Within ωB97X-D3(BJ), gaseous FeS (name: iron monosulfide) is found to have a zero-point energy correction of 0.035 eV and a vibrational constant ω$_{e}$ of 558 cm^-1. Within ωB97X-D3(BJ), gaseous SiF3O⁺ (triplet, cation of: trifluorosiloxy radical) is found to have a zero-point energy correction of 0.303 eV, a minimum harmonic frequency ω$_{min}$ of 165 cm^-1 and a highest harmonic vibrational frequency of 1147 cm^-1. gaseous c-C5HF7⁻ (doublet, anion of: 1,3,3,4,4,5,5-heptafluorocyclopentene) was studied in ωB97X-D3(BJ), where its zero-point energy correction equals 1.574 eV. gaseous SiF3(OPh)⁺ (doublet, cation of: trifluoro(phenoxy)silane) was studied in ωB97X-D3(BJ), where its zero-point energy correction equals 2.868 eV. gaseous AlH(iPr)⁺ (singlet, cation of: hydrido(isopropyl)aluminium) was studied in ωB97X-D3(BJ), where its zero-point energy correction equals 2.719 eV. Within ωB97X-D3(BJ), gaseous BCl(PH3)⁺ (doublet, cation of: chloro(phosphine)boron) is found to have a zero-point energy correction of 0.863 eV, a minimum harmonic frequency ω$_{min}$ of 104 cm^-1 and a highest harmonic vibrational frequency of 2572 cm^-1. gaseous ScCp3⁺ (doublet, cation of: tris(cyclopentadienyl)scandium) was studied in ωB97X-D3(BJ), where its zero-point energy correction equals 6.961 eV. Within ωB97X-D3(BJ), gaseous HfCl2(OH)2 (name: dichlorodihydroxohafnium) is found to have a zero-point energy correction of 0.738 eV, a minimum harmonic frequency ω$_{min}$ of 97 cm^-1 and a highest harmonic vibrational frequency of 4025 cm^-1. gaseous WF3⁺ (singlet, cation of: tungsten trifluoride) was studied in ωB97X-D3(BJ) (remark: a ground state's spin is unsure), where its zero-point energy correction equals 0.165 eV. Within ωB97X-D3(BJ), gaseous Mo(CO)4(PF3)⁺ (doublet, cation of: tetracarbonyl(trifluorophosphine)molybdenum) is found to have a zero-point energy correction of 1.180 eV. Within ωB97X-D3(BJ), gaseous RuOCl (name: chlorooxoruthenium) (remark: a ground state's spin is unsure) is found to have a zero-point energy correction of 0.098 eV. Within ωB97X-D3(BJ), gaseous LaCl3(OMe2)⁺ (doublet, cation of: trichloro(dimethyl ether)lanthanum) is found to have a zero-point energy correction of 2.309 eV.